Relaxed structures from a DFT study of Bi at the coincidence interface of Mo(110) with N-terminated TiN(111)

They can include metastable forms and reference structures, such as a clean host or a free molecule. Learned potentials proposed many of the starting structures, and made any amorphous part.

A periodic cell (BiMo82N52Ti39), relaxed in r2SCAN with the first 40 atoms held:
174
Lattice="7.2762 2.5725 0 -1.819 12.8626 0 -0.2757 -3.5504 21.373" pbc="T T T"
Ti 0.015 -1.74 17.378
Ti 2.944 -1.738 17.407
Ti 1.447 0.794 17.412
Ti 4.363 0.821 17.388
Ti 2.827 3.326 17.446
Ti 5.783 3.336 17.439
Ti 4.052 11.103 17.44
Ti -0.108 3.313 17.484
Ti 4.223 5.902 17.507
Ti -0.28 8.522 17.497
Ti 1.272 5.947 17.57
Ti 2.655 8.497 17.606
Ti 5.615 8.504 17.551
N -0.018 -0.075 18.58
N 2.939 -0.001 18.638
N 1.364 2.379 18.619
N 4.292 2.438 18.578
N 1.493 -2.5 18.743
N 5.896 0.07 18.739
N 2.763 4.922 18.721
N 5.657 4.893 18.734
N -0.099 4.889 18.769
N 4.308 7.502 18.804
N 2.532 10.395 18.79
N 5.403 10.395 18.83
N 1.118 7.726 18.938
Mo 1.327 3.854 20.045
Mo 0.167 -1.526 20.117
Mo 2.932 -1.48 20.129
Mo 4.039 3.883 20.07
Mo 5.771 6.43 20.092
Mo 2.882 6.502 20.074
Mo -0.609 1.146 20.228
Mo 2.06 1.147 20.243
Mo 4.737 1.131 20.185
Mo -0.511 8.806 20.2
Mo 3.935 11.397 20.162
Mo 0.17 6.25 20.304
Mo 4.79 8.903 20.287
Mo 2.164 9.014 20.381
Mo 1.48 3.438 1.005
Mo 4.195 3.447 1.027
Mo 6.916 3.443 1.042
Mo 6.011 6.036 0.961
Mo 0.544 6.054 0.996
Mo 3.264 6.052 0.965
Mo 2.382 8.614 1.009
Mo 5.091 8.636 1.01
Mo 2.353 0.888 1.076
Mo -0.364 8.591 1.097
Mo -1.273 11.185 1.112
Mo 1.461 11.161 1.119
Mo 4.189 11.155 1.097
Mo 3.281 13.771 1.147
Mo -0.34 4.746 3.245
Mo 2.376 4.751 3.243
Mo 4.218 7.317 3.243
Mo 0.523 2.187 3.264
Mo 3.254 2.18 3.28
Mo 5.99 2.185 3.289
Mo 5.093 4.744 3.268
Mo 1.495 7.31 3.268
Mo 0.568 9.869 3.299
Mo 3.294 9.883 3.303
Mo 6.033 9.875 3.281
Mo 5.104 12.447 3.312
Mo -0.372 12.46 3.285
Mo 2.373 12.458 3.308
Mo 2.392 0.915 5.448
Mo 1.472 3.479 5.48
Mo 4.194 3.482 5.472
Mo 6.926 3.471 5.502
Mo 0.575 6.03 5.488
Mo 3.299 6.035 5.492
Mo 6.015 6.043 5.484
Mo -0.338 8.573 5.502
Mo 2.406 8.579 5.485
Mo 5.121 8.593 5.488
Mo -1.3 11.128 5.452
Mo 1.47 11.143 5.501
Mo 4.213 11.147 5.502
Mo 3.274 13.738 5.49
Mo 5.85 2.137 7.713
Mo 3.268 2.179 7.713
Mo 0.541 2.291 7.749
Mo -0.276 4.799 7.709
Mo 2.458 4.797 7.724
Mo 5.144 4.79 7.735
Mo 1.535 7.311 7.737
Mo 4.268 7.348 7.724
Mo 0.625 9.767 7.743
Mo 2.432 12.386 7.719
Bi 1.422 -0.447 7.784
Mo -1.217 7.308 7.759
Mo 3.328 9.852 7.763
Mo 5.075 12.412 7.752
Mo 2.669 8.445 10.042
Mo 5.561 8.449 10.041
Mo -0.21 8.468 10.041
Mo 1.321 11.037 10.032
Mo 4.185 11.044 10.038
Mo 4.516 0.755 10.051
Mo -0.19 3.338 10.073
Mo 2.811 3.334 10.083
Mo 5.838 3.314 10.075
Mo 1.208 5.885 10.061
Mo 4.159 5.893 10.067
Mo -1.721 11.046 10.091
Mo 1.531 0.881 10.208
N 3.025 -0.087 11.305
N 0.029 -0.047 11.332
N 4.34 2.546 11.304
N 5.656 5.102 11.346
N 1.225 7.613 11.35
N -0.217 10.207 11.312
N 2.688 10.185 11.315
N 5.605 10.176 11.339
N 4.12 12.771 11.329
N 1.328 2.601 11.352
N -0.23 5.081 11.358
N 2.715 5.093 11.353
N 4.134 7.624 11.356
Ti 1.512 -0.925 12.536
Ti 2.869 1.666 12.501
Ti 5.829 1.668 12.54
Ti -0.082 1.676 12.57
Ti 1.306 4.237 12.608
Ti 4.247 4.253 12.584
Ti -0.21 6.779 12.625
Ti 2.715 6.791 12.62
Ti 5.643 6.794 12.613
Ti -1.704 9.339 12.566
Ti 1.209 9.341 12.597
Ti 4.136 9.347 12.602
Ti 2.628 11.93 12.558
N 0.054 -1.793 13.739
N 1.446 0.791 13.726
N 4.384 0.791 13.726
N 5.764 3.364 13.745
N -0.133 3.369 13.795
N 2.816 3.364 13.767
N 1.265 5.934 13.818
N 4.199 5.94 13.812
N -0.245 8.488 13.804
N 2.681 8.492 13.818
N 5.606 8.503 13.819
N 1.171 11.066 13.759
N 4.103 11.061 13.78
Ti -0.003 -0.072 14.985
Ti 2.941 -0.08 14.986
Ti 5.877 -0.093 15.009
Ti 1.372 2.486 14.989
Ti 4.327 2.5 14.993
Ti 2.755 5.07 15.049
Ti 5.698 5.06 15.014
Ti -0.289 10.201 15.023
Ti -0.181 5.059 15.079
Ti 1.233 7.63 15.097
Ti 4.16 7.635 15.093
Ti 2.646 10.197 15.054
Ti 5.583 10.205 15.076
N 1.48 -0.924 16.187
N 4.415 -0.924 16.217
N -0.07 1.636 16.213
N 2.875 1.641 16.185
N 5.816 1.646 16.177
N 4.262 4.204 16.241
N 1.315 4.209 16.286
N -0.212 6.775 16.342
N 2.718 6.779 16.347
N 5.656 6.774 16.31
N 1.2 9.35 16.304
N 4.121 9.345 16.337
N -1.742 9.357 16.253

A periodic cell (BiMo82N52Ti39), relaxed in r2SCAN with the first 40 atoms held:
174
Lattice="7.2762 2.5725 0 -1.819 12.8626 0 -0.2757 -3.5504 21.373" pbc="T T T"
Ti 0.015 -1.74 17.378
Ti 2.944 -1.738 17.407
Ti 1.447 0.794 17.412
Ti 4.363 0.821 17.388
Ti 2.827 3.326 17.446
Ti 5.783 3.336 17.439
Ti 4.052 11.103 17.44
Ti -0.108 3.313 17.484
Ti 4.223 5.902 17.507
Ti -0.28 8.522 17.497
Ti 1.272 5.947 17.57
Ti 2.655 8.497 17.606
Ti 5.615 8.504 17.551
N -0.018 -0.075 18.58
N 2.939 -0.001 18.638
N 1.364 2.379 18.619
N 4.292 2.438 18.578
N 1.493 -2.5 18.743
N 5.896 0.07 18.739
N 2.763 4.922 18.721
N 5.657 4.893 18.734
N -0.099 4.889 18.769
N 4.308 7.502 18.804
N 2.532 10.395 18.79
N 5.403 10.395 18.83
N 1.118 7.726 18.938
Mo 1.327 3.854 20.045
Mo 0.167 -1.526 20.117
Mo 2.932 -1.48 20.129
Mo 4.039 3.883 20.07
Mo 5.771 6.43 20.092
Mo 2.882 6.502 20.074
Mo -0.609 1.146 20.228
Mo 2.06 1.147 20.243
Mo 4.737 1.131 20.185
Mo -0.511 8.806 20.2
Mo 3.935 11.397 20.162
Mo 0.17 6.25 20.304
Mo 4.79 8.903 20.287
Mo 2.164 9.014 20.381
Mo 1.462 3.444 0.996
Mo 4.174 3.45 1.022
Mo 6.897 3.449 1.036
Mo 5.995 6.038 0.956
Mo 0.527 6.061 0.99
Mo 3.249 6.061 0.959
Mo 2.365 8.623 1.002
Mo 5.074 8.642 0.997
Mo 2.33 0.897 1.065
Mo -0.383 8.597 1.085
Mo -1.297 11.196 1.104
Mo 1.438 11.173 1.111
Mo 4.171 11.165 1.091
Mo 3.258 13.781 1.136
Mo -0.374 4.751 3.232
Mo 2.343 4.754 3.232
Mo 5.056 4.757 3.247
Mo 4.182 7.314 3.226
Mo 0.497 2.192 3.26
Mo 3.217 2.194 3.276
Mo 5.953 2.198 3.28
Mo 1.462 7.313 3.25
Mo 0.526 9.893 3.287
Mo 3.258 9.889 3.275
Mo 5.996 9.885 3.258
Mo -0.41 12.477 3.288
Mo 2.323 12.484 3.288
Mo 5.06 12.47 3.302
Mo -0.404 8.608 5.439
Mo 5.061 8.594 5.45
Mo 2.318 0.899 5.488
Mo 1.426 3.478 5.474
Mo 4.152 3.479 5.468
Mo 6.873 3.477 5.482
Mo 0.537 6.026 5.451
Mo 3.271 6.027 5.47
Mo 5.983 6.043 5.484
Mo 2.343 8.594 5.458
Mo -1.342 11.192 5.467
Mo 1.401 11.182 5.481
Mo 4.118 11.19 5.457
Mo 3.219 13.755 5.48
Mo 5.875 9.844 7.509
Mo 1.53 7.288 7.628
Mo 0.505 9.963 7.579
Mo 1.327 -0.41 7.72
Mo 0.527 2.203 7.716
Mo 3.208 2.173 7.694
Mo 5.893 2.156 7.698
Mo -0.335 4.799 7.715
Mo 2.406 4.793 7.711
Mo 5.114 4.783 7.727
Mo 4.209 7.342 7.719
Mo 3.215 9.867 7.736
Mo 2.261 12.442 7.724
Mo 4.952 12.457 7.702
Bi -0.21 8.395 9.611
Mo 4.573 0.742 10.033
Mo 4.172 11.022 10.034
Mo -1.61 11.064 10.047
Mo 1.374 11.135 10.025
Mo 1.602 0.772 10.063
Mo -0.14 3.296 10.066
Mo 2.862 3.3 10.069
Mo 5.907 3.305 10.058
Mo 1.288 5.825 10.095
Mo 4.206 5.893 10.072
Mo 2.71 8.437 10.089
Mo 5.573 8.384 10.066
N 0.098 -0.049 11.299
N 3.055 -0.047 11.311
N 1.385 2.538 11.32
N 4.395 2.529 11.283
N 5.701 5.085 11.344
N 2.702 10.169 11.341
N 4.167 12.766 11.306
N -0.192 5.048 11.357
N 2.771 5.061 11.358
N 4.161 7.599 11.376
N -0.185 10.275 11.429
N 1.305 7.557 11.498
N 5.544 10.129 11.495
Ti 1.536 -0.904 12.535
Ti 2.92 1.677 12.54
Ti 5.869 1.655 12.531
Ti 2.653 11.912 12.549
Ti -0.038 1.678 12.565
Ti 1.329 4.226 12.605
Ti 4.283 4.239 12.581
Ti -0.198 6.782 12.616
Ti 5.67 6.784 12.626
Ti -1.699 9.331 12.578
Ti 1.195 9.335 12.594
Ti 4.127 9.326 12.645
Ti 2.747 6.764 12.652
N 0.075 -1.79 13.743
N 1.471 0.802 13.744
N 4.412 0.782 13.726
N 5.795 3.353 13.739
N -0.105 3.36 13.797
N 2.842 3.358 13.764
N 1.285 5.918 13.836
N 4.242 5.918 13.835
N -0.233 8.479 13.825
N 5.618 8.486 13.839
N 4.11 11.048 13.799
N 1.19 11.067 13.774
N 2.681 8.468 13.852
Ti 0.014 -0.075 14.984
Ti 2.958 -0.081 14.992
Ti 5.882 -0.092 15.007
Ti 1.394 2.482 14.994
Ti 4.347 2.494 14.987
Ti 2.782 5.037 15.045
Ti 5.727 5.042 15.015
Ti -0.281 10.205 15.036
Ti -0.163 5.046 15.081
Ti 1.25 7.62 15.117
Ti 4.176 7.618 15.117
Ti 2.654 10.19 15.068
Ti 5.593 10.196 15.09
N 1.488 -0.922 16.189
N 4.421 -0.925 16.22
N -0.054 1.631 16.217
N 2.888 1.643 16.188
N 5.827 1.646 16.179
N 4.279 4.199 16.247
N 1.325 4.206 16.291
N -0.209 6.766 16.349
N 5.669 6.764 16.315
N 1.202 9.346 16.311
N 4.124 9.337 16.345
N -1.739 9.357 16.255
N 2.725 6.765 16.352
